SiO2 (001) [P4_12_12] covered by cubic TiW (100) [bcc (100)] was studied in r²SCAN+rVV10, where its shortest interatomic distance across the interface equals 1.87 Å.